sodium bismuth titanate (P4mm), Ge$_\text{Bi}$ defect, 1 in 4 by HSE06 → computed widest gap near the Fermi level 2.044 eV, computed gap between filled and empty levels 2.044 eV, net spin moment of the cell 1 μB, largest spin moment on one atom 0.201 μB; vs experimental value: undoped Na0.5Bi0.5TiO3 (alloy, R3c): optical gap = 3.03 eV (ceramic, direct-gap Tauc plot, UV-visible Tauc plot)